Relaxed structures from a DFT study of an As vacancy near the interface of Al2O3 on In0.5Ga0.5As(110)

They can include metastable forms and reference structures, such as a clean host or a free molecule. Learned potentials proposed many of the starting structures, and made any amorphous part.

A periodic cell (Al60As53Ga30H4In24O90, charge -3), relaxed in r2SCAN:
261
Lattice="11.849 0 0 0 12.4576 0 0.4713 -0.3127 30.4117" pbc="T T T"
As 1.519 4.136 0.244
As 1.519 8.256 0.206
As 7.319 8.284 0.182
As 1.541 0.016 0.339
As 7.753 4.188 0.473
Ga 2.979 6.198 0.541
Ga 9.008 1.956 0.709
Ga 8.853 6.482 0.7
Ga 8.882 10.067 0.743
As 7.656 12.324 0.812
Ga 2.617 10.32 0.864
Ga 2.649 2.119 0.967
H 8.437 12.331 2.11
In 0.159 4.143 2.529
In 6.009 4.183 2.546
In 0.19 8.236 2.495
In 5.958 8.226 2.473
As 4.32 6.178 2.627
As 10.353 6.214 2.605
As 4.291 10.266 2.627
In 0.076 12.379 2.554
As 4.34 2.137 2.71
As 10.394 2.05 2.693
As 10.351 10.259 2.679
In 5.731 12.409 2.726
As 7.488 8.251 4.609
Ga 8.872 2.004 4.706
As 7.54 4.107 4.663
Ga 8.901 6.208 4.669
As 1.657 8.211 4.662
Ga 8.87 10.312 4.709
As 1.643 12.398 4.671
As 7.468 12.395 4.7
Ga 2.949 2.08 4.828
As 1.537 4.12 4.797
Ga 3.024 6.123 4.757
Ga 2.979 10.302 4.758
As 10.243 1.996 6.726
As 10.23 6.164 6.706
In 11.862 8.206 6.725
As 10.288 10.314 6.719
In 5.909 -0.017 6.847
In 11.875 -0.047 6.76
In 5.928 4.076 6.791
In 5.924 8.18 6.756
As 4.38 10.307 6.777
As 4.263 2.038 6.914
As 4.291 6.125 6.858
In 11.816 4.091 7.037
As 7.607 4.052 8.802
As 7.588 8.211 8.788
As 1.619 8.262 8.79
Ga 2.962 10.288 8.82
Ga 8.923 10.297 8.794
As 1.62 12.319 8.838
As 7.583 -0.082 8.855
Ga 8.998 1.972 8.898
Ga 8.987 6.149 8.871
Ga 2.843 6.119 8.962
Ga 2.831 2.005 9.063
In 1.248 4.07 9.544
As 10.492 2.249 10.84
As 10.522 5.834 10.778
As 4.478 6.158 10.832
In 11.808 8.119 10.825
As 4.41 10.259 10.849
As 10.294 10.283 10.849
In 11.811 -0.013 10.879
As 4.459 1.906 10.946
In 5.988 4.025 10.866
In 6.037 8.213 10.893
In 6.019 12.315 10.957
As 1.664 4.017 12.586
Ga 9.012 1.952 12.807
Ga 3.062 6.039 12.815
Ga 9.014 6.032 12.757
As 1.709 8.155 12.826
As 1.729 -0.13 12.895
Ga 3.072 10.243 12.913
Ga 8.877 10.289 12.855
As 7.572 -0.092 13.049
Ga 3.06 2.006 12.969
As 7.574 4.007 12.969
As 7.641 8.135 12.957
In 0.231 4.021 14.794
In 11.831 8.153 14.77
As 10.285 10.227 14.833
As 10.462 1.981 14.872
As 10.353 6.014 14.867
In 11.877 12.282 14.853
In 5.944 4.017 15.049
As 4.319 6.086 14.95
In 5.997 8.11 15.015
As 4.485 10.251 15.017
As 4.418 1.912 15.131
In 6.192 -0.097 15.334
Ga 2.546 6.327 16.64
Ga 2.761 9.922 16.745
As 7.868 3.848 16.934
Ga 9.015 6.017 16.922
Ga 8.988 10.253 16.901
Ga 2.81 1.931 16.988
As 1.639 12.202 16.983
Ga 9.483 1.858 17.106
As 1.069 8.184 17.073
As 1.448 4.131 17.223
As 7.6 8.053 17.159
As 7.859 -0.031 17.432
O 3.556 6.649 18.242
H 3.5 9.449 18.209
H 7.244 3.867 18.321
O 10.408 9.968 18.287
O 10.707 2.722 18.395
O 9.975 5.509 18.802
O 3.443 1.453 18.911
Al 11.271 4.324 18.927
O 10.472 0.407 19.144
O 5.012 4.109 19.106
Al 11.084 11.317 19.186
Al 2.159 0.145 19.299
Al 3.897 8.003 19.343
Al 3.839 5.363 19.377
Al 7.116 8.464 19.606
O 5.312 9.089 19.584
Al 9.811 9.112 19.733
O 8.123 9.892 19.681
O 0.867 11.173 19.797
Al 11.164 1.787 19.93
O 8.841 7.673 19.874
Al 4.055 2.729 19.963
O 6.347 11.603 20.081
O 2.839 4.133 20.213
Al 9.057 6.031 20.217
O 3.305 11.282 20.225
O 1.135 1.374 20.253
Al 6.281 4.063 20.347
O 2.362 8.39 20.336
O 5.974 2.342 20.423
O 4.597 6.631 20.394
Al 4.961 10.63 20.375
O 7.395 5.418 20.509
O 0.804 5.763 20.461
Al 1.993 10.115 20.558
O 10.974 3.606 20.657
O 11.35 8.549 20.696
Al 8.192 11.236 20.739
Al 6.377 0.717 20.758
O 10.133 10.73 20.778
Al 0.88 7.433 20.906
O 8.103 0.565 21.126
O 6.788 7.975 21.4
Al 1.724 4.655 21.476
Al 5.944 6.392 21.54
O 10.725 1.246 21.719
O 3.584 2.176 21.661
Al 1.888 1.816 21.772
O 9.896 5.945 21.845
O 5.455 4.573 21.861
Al 11.254 9.966 21.971
O 5.295 0.439 22.075
O 5.045 10.209 22.14
Al 9.066 1.447 22.244
Al 10.297 4.216 22.192
O 1.269 9.984 22.173
O 7.819 10.523 22.386
O 1.176 3.234 22.502
Al 6.536 9.275 22.549
O 8.807 3.183 22.604
O 2.672 5.46 22.732
O 0.633 7.133 22.741
O 1.467 0.533 22.956
Al 4.863 2.002 22.976
Al 10.686 7.178 22.979
Al 11.521 0.447 23.066
O 5.218 6.649 23.128
O 10.471 8.906 23.184
Al 4.377 5.067 23.316
O 11.097 11.265 23.3
Al 4.815 11.64 23.253
O 8.993 0.473 23.727
O 11.183 4.408 23.707
Al 2.02 9.69 23.738
O 6.504 2.009 23.878
Al 2.012 6.651 23.919
O 2.947 8.212 23.853
Al 8.013 11.416 23.934
O 4.332 3.452 24.03
O 4.137 0.77 24.149
Al 7.658 3.344 24.1
O 6.208 8.758 24.185
O 3.252 10.935 24.152
O 6.318 11.733 24.198
Al 0.518 3.026 24.291
O 11.242 1.581 24.385
Al 4.586 7.679 24.398
Al 2.394 0.593 24.486
O 6.962 4.788 24.648
O 10.173 6.734 24.61
Al 10.762 10.061 24.592
O 2.115 2.275 24.945
O 3.669 6.054 24.912
O 0.743 9.704 24.921
O 8.904 10.304 24.952
Al 9.563 1.317 25.243
Al 6.071 0.722 25.269
O 8.876 2.961 25.348
Al 11.282 5.363 25.254
O 0.96 6.42 25.399
Al 3.74 2.831 25.566
O 12.137 3.868 25.854
Al 6.608 8.541 25.905
O 2.089 -0.155 26.048
O 7.771 0.526 25.974
Al 3.364 11.077 25.997
O 7.578 7.042 26.071
O 4.874 8.206 26.122
Al 9.332 7.063 26.153
O 5.054 1.835 26.328
Al 6.898 5.346 26.284
O 4.981 11.492 26.305
O 10.813 10.353 26.359
Al 3.827 5.643 26.647
O 3.032 4.02 26.737
O 10.254 5.677 26.759
O 2.564 9.746 26.83
Al 0.689 9.977 26.774
Al 9.033 10.135 26.784
O 10.139 1.468 26.892
O 7.186 9.855 26.924
O 5.422 5.473 27.08
Al 1.222 6.851 27.149
Al 9.034 3.088 27.161
Al 1.357 3.697 27.26
O 9.499 8.405 27.279
O 2.943 7 27.427
O 7.782 4.349 27.475
Al 3.786 8.599 27.511
O 12.182 8.309 27.578
Al 7.968 0.383 27.742
Al 5.805 10.769 27.694
O 0.982 2.004 27.828
Al 1.79 0.341 27.858
O 0.786 5.302 27.953
O 0.53 11.472 27.961
O 9.121 11.505 27.97
Al 4.994 1.244 28.084
O 3.44 0.55 28.241
O 6.325 -0.083 28.295
Al 11.123 1.889 28.282
O 8.081 2.036 28.277
O 10.443 3.544 28.327
Al 10.898 5.246 28.368
O 4.792 9.607 28.47
Al 10.702 8.284 28.642
Al 10.759 11.509 28.817
Al 6.984 3.368 28.855
O 5.456 2.629 28.98
O 10.524 6.64 29.349
O 10.718 0.725 29.51
O 10.587 9.842 29.5
H 4.497 5.88 29.777

A periodic cell (Al60As53Ga30H4In24O90, charge -3), relaxed in r2SCAN:
261
Lattice="11.849 0 0 0 12.4576 0 0.4713 -0.3127 30.4117" pbc="T T T"
As 1.605 8.212 0.19
As 7.366 8.231 0.214
As 1.557 4.115 0.277
As 1.602 12.424 0.31
As 7.801 4.145 0.463
Ga 3.054 6.151 0.541
Ga 9.051 1.916 0.715
Ga 8.904 6.433 0.732
Ga 8.93 10.014 0.761
Ga 2.712 10.277 0.829
As 7.715 12.275 0.805
Ga 2.713 2.084 0.902
H 8.509 12.284 2.096
In 0.281 8.189 2.485
In 6.04 8.17 2.519
In 0.142 12.331 2.53
As 4.434 2.095 2.604
In 0.231 4.102 2.589
In 6.083 4.159 2.553
As 4.38 6.141 2.638
As 10.434 6.177 2.618
As 4.372 10.223 2.615
As 10.467 2.007 2.675
As 10.433 10.203 2.664
In 5.814 12.365 2.734
As 7.657 4.095 4.642
As 7.592 8.178 4.648
As 1.705 12.387 4.639
Ga 8.975 1.991 4.699
Ga 3.065 2.06 4.714
Ga 9.067 6.152 4.738
As 1.711 8.181 4.677
Ga 3.022 10.282 4.721
Ga 8.956 10.252 4.691
As 7.599 12.349 4.671
Ga 3.096 6.093 4.779
As 1.627 4.078 4.858
As 4.473 1.99 6.707
As 10.348 1.989 6.726
In 6.009 4.105 6.72
In 5.936 8.158 6.737
As 4.418 10.298 6.738
As 10.342 10.267 6.719
In 11.925 12.356 6.737
As 10.46 5.979 6.781
In 11.918 8.152 6.767
In 6.026 12.372 6.778
As 4.317 6.096 6.897
In 0.347 3.828 7.345
Ga 2.76 2.455 8.537
As 1.746 0.034 8.737
Ga 9.01 2.032 8.814
As 7.624 4.107 8.803
Ga 9.004 6.196 8.786
As 1.722 8.198 8.794
As 7.618 8.259 8.757
Ga 2.954 10.338 8.76
Ga 8.958 10.348 8.778
As 7.612 -0.028 8.85
Ga 2.75 5.803 9.028
In 0.347 4.406 10.23
As 4.302 2.116 10.736
In 11.933 0.081 10.758
As 10.464 2.258 10.814
As 4.463 6.223 10.837
In 6.027 8.286 10.836
In 11.909 8.341 10.807
As 4.435 10.365 10.762
As 10.33 10.436 10.834
In 5.92 0.065 10.865
In 5.993 4.113 10.874
As 10.343 6.232 10.879
As 1.682 4.159 12.698
Ga 9.013 2.113 12.83
Ga 3.09 6.195 12.836
Ga 3.111 10.37 12.816
Ga 8.874 10.438 12.822
As 1.732 -0.02 12.85
As 7.562 0.087 12.949
Ga 3.075 2.099 12.873
Ga 8.967 6.238 12.918
As 1.725 8.299 12.873
As 7.592 4.162 12.984
As 7.593 8.305 12.952
In 11.848 -0.055 14.788
As 10.25 10.353 14.839
As 10.447 2.108 14.877
In 12.052 4.155 14.863
In 11.948 8.389 14.917
As 4.54 10.462 14.852
In 5.939 4.127 15.045
As 4.326 6.21 14.978
As 10.431 6.226 14.962
In 5.951 8.272 15.001
As 4.395 2.039 15.086
In 6.23 0.063 15.25
Ga 2.579 6.497 16.683
Ga 3.017 10.38 16.733
As 1.544 -0.055 16.928
As 7.864 3.917 16.931
Ga 9.005 6.087 16.939
Ga 8.928 10.319 16.905
Ga 2.774 2.046 16.965
Ga 9.479 1.908 17.12
As 7.553 8.11 17.143
As 1.379 8.543 17.156
As 1.449 4.279 17.254
As 7.813 0.053 17.42
H 3.98 10.524 17.998
H 7.216 3.982 18.305
O 3.563 6.632 18.33
O 10.336 9.968 18.283
O 10.735 2.737 18.402
O 9.962 5.512 18.835
O 3.412 1.434 18.894
Al 11.277 4.345 18.962
O 10.427 0.411 19.15
O 4.982 4.055 19.129
Al 11.012 11.309 19.195
Al 2.115 0.142 19.267
Al 3.777 5.265 19.383
Al 3.87 7.833 19.573
Al 7.054 8.428 19.59
O 5.167 9.014 19.569
Al 9.754 9.082 19.719
O 8.059 9.856 19.682
O 0.814 11.156 19.738
Al 11.148 1.779 19.936
O 8.779 7.642 19.881
Al 4.033 2.663 19.979
O 6.286 11.549 20.059
O 2.788 4.053 20.231
Al 9.02 6.005 20.238
O 1.106 1.348 20.262
Al 4.867 10.605 20.308
O 3.218 11.29 20.275
O 5.952 2.287 20.407
Al 6.252 4.005 20.372
O 2.335 8.373 20.38
O 7.359 5.375 20.538
O 0.788 5.733 20.463
O 4.529 6.476 20.514
Al 1.916 10.109 20.55
Al 6.337 0.661 20.74
O 10.958 3.589 20.679
O 11.307 8.517 20.679
O 10.079 10.695 20.776
Al 8.137 11.185 20.755
Al 0.83 7.403 20.928
O 8.06 0.507 21.123
O 6.7 7.933 21.377
Al 1.685 4.604 21.492
Al 5.948 6.304 21.593
O 10.691 1.211 21.721
O 3.561 2.125 21.677
Al 1.865 1.768 21.784
O 5.459 4.479 21.912
O 9.854 5.909 21.864
Al 11.193 9.924 21.974
O 5.275 0.403 22.075
O 4.992 10.175 22.096
Al 9.028 1.394 22.238
Al 10.255 4.173 22.21
O 1.204 9.951 22.165
O 7.775 10.466 22.388
O 1.149 3.183 22.52
Al 6.468 9.241 22.532
O 8.77 3.131 22.602
O 2.641 5.412 22.739
O 0.593 7.091 22.749
O 1.433 0.483 22.963
Al 4.843 1.957 22.99
Al 10.648 7.13 23.003
Al 11.486 0.404 23.066
O 5.216 6.574 23.17
O 10.427 8.858 23.183
Al 4.776 11.595 23.23
Al 4.343 5.008 23.338
O 11.049 11.222 23.298
O 8.956 0.42 23.72
O 11.149 4.365 23.717
Al 1.985 9.645 23.723
O 2.917 8.164 23.834
O 6.475 1.953 23.892
Al 1.983 6.603 23.93
Al 7.975 11.363 23.94
Al 7.626 3.287 24.106
O 4.299 3.399 24.052
O 3.223 10.881 24.141
O 4.106 0.717 24.151
O 6.157 8.721 24.172
O 6.278 11.673 24.186
Al 0.487 2.973 24.301
O 11.208 1.531 24.389
Al 4.551 7.63 24.406
Al 2.363 0.543 24.493
O 6.958 4.743 24.649
O 10.144 6.691 24.628
Al 10.73 10.014 24.594
O 3.622 6.01 24.919
O 0.713 9.657 24.911
O 2.083 2.222 24.958
O 8.873 10.251 24.954
Al 9.526 1.256 25.242
Al 6.031 0.648 25.278
O 8.848 2.902 25.349
Al 11.254 5.316 25.268
O 0.929 6.375 25.406
Al 3.713 2.77 25.584
O 12.11 3.819 25.86
Al 6.578 8.502 25.893
O 7.745 0.455 25.969
Al 3.345 11.023 25.987
O 2.071 -0.211 26.054
O 7.551 7.004 26.066
O 4.846 8.162 26.124
Al 9.303 7.017 26.171
O 5.04 1.788 26.332
Al 6.88 5.301 26.282
O 4.961 11.453 26.299
O 10.788 10.3 26.358
O 3.009 3.967 26.746
Al 3.799 5.591 26.651
O 10.229 5.631 26.773
O 2.543 9.693 26.821
Al 0.667 9.93 26.771
Al 9.007 10.085 26.789
O 10.111 1.405 26.89
O 7.159 9.81 26.92
O 5.398 5.424 27.064
Al 9.015 3.041 27.158
Al 1.2 6.801 27.16
Al 1.334 3.645 27.264
O 9.474 8.358 27.292
O 2.921 6.949 27.431
O 7.766 4.307 27.477
Al 3.758 8.552 27.522
O 12.163 8.262 27.577
Al 7.955 0.334 27.74
Al 5.783 10.729 27.692
O 0.968 1.953 27.831
Al 1.78 0.286 27.881
O 0.768 5.248 27.956
O 0.511 11.421 27.956
O 9.103 11.452 27.976
Al 4.991 1.211 28.09
O 3.434 0.528 28.226
O 6.309 -0.127 28.294
Al 11.107 1.833 28.269
O 8.061 1.989 28.269
O 10.431 3.489 28.313
Al 10.881 5.192 28.378
O 4.767 9.572 28.47
Al 10.687 8.235 28.645
Al 10.746 11.459 28.818
Al 6.984 3.327 28.868
O 5.453 2.592 28.993
O 10.537 6.593 29.356
O 10.724 0.675 29.506
O 10.595 9.792 29.498
H 4.572 5.807 29.777

A periodic cell (Al60As53Ga30H4In24O90, charge -2, net moment 1 μB), relaxed in r2SCAN:
261
Lattice="11.849 0 0 0 12.4576 0 0.4713 -0.3127 30.4117" pbc="T T T"
As 1.594 8.342 0.194
As 7.357 8.326 0.186
As 1.623 0.09 0.33
As 1.575 4.204 0.258
As 7.775 4.21 0.456
Ga 3.036 6.271 0.493
Ga 9.029 1.993 0.742
Ga 8.88 6.506 0.69
Ga 8.927 10.089 0.751
As 7.697 12.36 0.829
Ga 2.708 10.398 0.857
Ga 2.727 2.199 0.97
H 8.504 12.353 2.112
In 0.153 0 2.535
In 0.21 4.212 2.536
In 0.242 8.313 2.468
In 6.032 8.307 2.481
In 6.078 4.25 2.552
As 4.403 6.26 2.553
As 10.409 6.281 2.587
As 4.383 10.364 2.635
As 10.459 2.118 2.699
As 4.399 2.219 2.74
As 10.415 10.346 2.667
In 5.824 0.059 2.768
Ga 3.115 6.217 4.649
As 1.708 8.293 4.638
As 7.619 8.341 4.585
As 1.692 0.031 4.676
As 7.627 4.193 4.665
Ga 9.014 6.268 4.676
Ga 3.024 10.387 4.724
Ga 8.927 10.444 4.689
As 7.562 0.1 4.757
Ga 3.003 2.171 4.843
Ga 9.042 2.151 4.784
As 1.63 4.229 4.793
As 10.37 6.239 6.727
As 4.439 6.26 6.696
In 6.043 8.313 6.692
In 11.879 8.374 6.681
As 4.44 10.398 6.737
As 10.317 10.47 6.71
In 5.913 0.109 6.849
In 11.904 0.113 6.753
As 10.509 2.323 6.801
In 5.983 4.154 6.757
As 4.244 2.173 6.984
In 0.485 4.49 7.271
Ga 2.714 6.058 8.506
As 1.663 8.32 8.722
As 1.67 -0.068 8.814
As 7.624 0.005 8.829
Ga 9.043 2.059 8.789
As 7.635 4.121 8.803
Ga 9.039 6.194 8.809
As 7.631 8.254 8.78
Ga 3.032 10.348 8.768
Ga 8.945 10.36 8.772
Ga 2.734 2.159 9.151
In 0.563 3.726 10.28
As 4.277 6.1 10.621
In 5.978 4.11 10.844
As 10.549 5.918 10.77
In 5.942 8.141 10.787
In 11.915 8.161 10.793
As 4.457 10.302 10.784
As 10.307 10.255 10.83
In 6.035 -0.068 10.912
As 10.392 2.036 10.861
In 11.892 12.339 10.863
As 4.445 1.986 10.968
As 1.719 4.043 12.775
Ga 3.078 6.113 12.759
Ga 9.076 6.083 12.815
As 1.735 8.221 12.843
Ga 3.123 10.296 12.836
Ga 8.867 10.278 12.819
As 1.741 -0.103 12.909
Ga 8.984 2.012 12.897
As 7.592 4.084 12.949
As 7.603 8.123 12.863
As 7.596 -0.052 13.008
Ga 3.111 2.004 13.033
In 11.836 -0.152 14.834
As 10.251 10.24 14.828
As 10.454 2.028 14.911
In 12.055 4.076 14.911
As 4.343 6.13 14.905
As 10.433 6.138 14.932
In 11.956 8.287 14.89
As 4.572 10.343 14.852
In 5.978 4.065 15.048
In 6.011 8.155 14.97
As 4.45 1.96 15.173
In 6.235 -0.05 15.295
Ga 2.615 6.43 16.649
Ga 3.019 10.275 16.721
As 1.59 -0.125 16.922
As 7.89 3.856 16.933
Ga 9.021 6.028 16.938
Ga 8.942 10.251 16.902
Ga 2.792 1.997 17.004
As 7.569 8.049 17.139
As 1.373 8.449 17.125
Ga 9.514 1.836 17.175
As 1.481 4.226 17.267
As 7.835 -0.025 17.434
H 3.961 10.394 17.994
H 7.185 3.958 18.273
O 3.596 6.602 18.298
O 10.346 9.937 18.28
O 10.764 2.734 18.414
O 9.974 5.494 18.829
O 3.409 1.406 18.905
Al 11.304 4.345 19.001
O 10.449 0.402 19.111
O 4.989 4.024 19.129
Al 11.007 11.287 19.195
Al 2.111 0.105 19.278
Al 3.788 5.242 19.371
Al 3.873 7.809 19.548
Al 7.054 8.401 19.591
O 5.176 8.989 19.568
Al 9.753 9.059 19.718
O 8.058 9.831 19.674
O 0.81 11.128 19.74
Al 11.153 1.762 19.943
O 8.777 7.618 19.868
Al 4.032 2.642 19.987
O 6.282 11.528 20.064
O 2.79 4.039 20.226
Al 9.019 5.981 20.23
O 1.107 1.322 20.266
Al 4.87 10.575 20.32
O 3.218 11.253 20.262
O 5.948 2.262 20.417
Al 6.252 3.98 20.381
O 0.762 5.691 20.435
O 2.325 8.338 20.351
O 7.36 5.349 20.525
O 4.527 6.457 20.5
Al 1.914 10.075 20.547
O 10.948 3.568 20.694
O 11.304 8.497 20.672
Al 8.128 11.162 20.747
Al 6.329 0.636 20.757
O 10.078 10.681 20.766
Al 0.818 7.368 20.907
O 8.056 0.485 21.123
O 6.706 7.909 21.375
Al 1.682 4.585 21.488
Al 5.941 6.287 21.588
O 10.682 1.183 21.712
O 3.556 2.111 21.681
Al 1.861 1.752 21.788
O 5.458 4.467 21.912
O 9.847 5.894 21.858
Al 11.196 9.911 21.969
O 5.256 0.378 22.08
O 4.991 10.149 22.1
Al 9.02 1.377 22.24
Al 10.24 4.16 22.218
O 1.208 9.927 22.162
O 7.774 10.444 22.382
O 1.143 3.17 22.517
Al 6.47 9.216 22.533
O 8.759 3.115 22.604
O 2.638 5.4 22.729
O 0.587 7.059 22.726
O 1.427 0.473 22.968
Al 4.835 1.938 22.999
Al 10.642 7.117 22.995
Al 11.478 0.393 23.069
O 5.204 6.567 23.161
O 10.432 8.846 23.179
Al 4.772 11.57 23.239
Al 4.339 4.997 23.338
O 11.05 11.209 23.29
O 8.953 0.406 23.724
O 11.141 4.357 23.718
Al 1.985 9.634 23.726
O 2.908 8.15 23.828
O 6.467 1.936 23.892
Al 1.976 6.59 23.918
Al 7.974 11.346 23.931
Al 7.611 3.275 24.109
O 4.293 3.388 24.051
O 3.231 10.859 24.147
O 4.099 0.703 24.163
O 6.156 8.705 24.172
O 6.279 11.659 24.185
Al 0.477 2.969 24.303
O 11.198 1.525 24.387
Al 4.544 7.621 24.402
Al 2.354 0.55 24.496
O 6.941 4.734 24.647
O 10.133 6.683 24.621
Al 10.731 10.008 24.593
O 3.616 6 24.915
O 0.709 9.647 24.912
O 8.874 10.239 24.949
O 2.077 2.226 24.962
Al 9.513 1.251 25.247
Al 6.017 0.627 25.289
Al 11.241 5.312 25.265
O 8.836 2.898 25.351
O 0.918 6.373 25.393
Al 3.709 2.774 25.59
O 12.098 3.819 25.861
Al 6.571 8.498 25.896
O 2.058 -0.215 26.047
O 7.738 0.455 25.978
Al 3.346 11.03 25.989
O 7.543 7 26.07
O 4.838 8.158 26.121
Al 9.295 7.021 26.164
O 5.036 1.791 26.34
Al 6.87 5.298 26.279
O 4.965 11.469 26.296
O 10.789 10.322 26.358
O 3.001 3.972 26.749
Al 3.791 5.595 26.652
O 10.219 5.637 26.771
O 2.541 9.7 26.82
Al 0.669 9.94 26.77
Al 9.003 10.095 26.783
O 10.103 1.413 26.895
O 7.154 9.813 26.914
O 5.389 5.419 27.067
Al 1.188 6.809 27.141
Al 9.006 3.041 27.161
Al 1.325 3.655 27.262
O 9.472 8.368 27.282
O 2.908 6.955 27.425
O 7.756 4.306 27.476
Al 3.752 8.555 27.518
O 12.157 8.27 27.576
Al 7.948 0.339 27.748
Al 5.784 10.733 27.69
O 0.962 1.965 27.835
Al 1.772 0.3 27.867
O 0.756 5.262 27.951
O 0.521 11.426 27.969
O 9.096 11.457 27.978
Al 4.981 1.209 28.095
O 3.428 0.51 28.215
O 6.304 -0.125 28.303
Al 11.1 1.841 28.275
O 8.054 1.994 28.284
O 10.421 3.498 28.323
Al 10.87 5.203 28.374
O 4.762 9.577 28.461
Al 10.679 8.255 28.638
Al 10.745 11.475 28.805
Al 6.967 3.332 28.863
O 5.441 2.586 29.013
O 10.52 6.609 29.354
O 10.725 0.68 29.508
O 10.591 9.813 29.499
H 4.524 5.941 29.705
